ZrSiC₂ (P3m1, No. 156) was studied in DFT (PBEsol), where its hole effective mass (harmonic mean over directions) equals 0.566 mₑ.